monoclinic hafnium zirconium niobium nitride (Hf4Zr2NbN7) [C2/m]; SCAN; electronic density of states near the Fermi level (within about 0.4 eV): 0.318 states/eV per atom
trigonal strontium aluminum silicide (SrAl2Si2) [P-3m1], 1.5 GPa; r2SCAN; V/N: 22.1 Å³ per atom
ordered TiS0.5Se1.5, 2D slab, constrained to the Sn2SSe3 lattice; HSE06; calculated minimum direct band gap: 1.508 eV
rhombohedral ordered AlP0.5As0.5 [R3m]; PBE; lowest ω_opt(Γ) (< 0 if imaginary): 90.37 1/cm; ε∞ (isotropic average): 8.763; direction-averaged n(0): 2.960; optical birefringence (extraordinary minus ordinary): 0.000
tetragonal intermetallic MnFePt3Ni3 [P-4m2]; MACE-MPA-0 (machine-learned potential); lowest ω_opt(Γ) (< 0 if imaginary): 90.43 1/cm
tetragonal strontium magnesium nickel oxide (SrMgNi4O8) [I-4m2], AFM, alternating (100) planes; PBEsol; V/N: 12.3 Å³ per atom
tetragonal chromium manganese iron boride (Cr4MnFeB4) [P4/m]; r2SCAN; electronic density of states near the Fermi level (within about 0.2 eV): 0.561 states/eV per atom; spin polarization near the Fermi level: 13.93 %; highest spin magnetic moment among all atomic sites: 2.069 μB
monoclinic ordered Ta0.25Nb0.75C [C2/m]; PBEsol; E_f: -0.65 eV per atom
orthorhombic calcium iron vanadium oxide (Ca4FeVO8) [Cmmm]; PBE+U; V/N: 12.4 Å³ per atom
BaPbTi2O6 [Fm-3m]; MACE-MPA-0+D3(BJ) (machine-learned potential); V/N: 12.6 Å³ per atom
trigonal C3GeSi3Sn [P3m1]; PBEsol; unit-cell edge length a: 3.345 Å; c lattice constant: 11.48 Å; ρ: 4.652 g/cc; average nearest-neighbor distance: 1.985 Å
phenacite-type germanium nitride, under biaxial strain of +1% in the (0001) plane, other dimensions fixed; PBEsol; me*: 0.23 m_e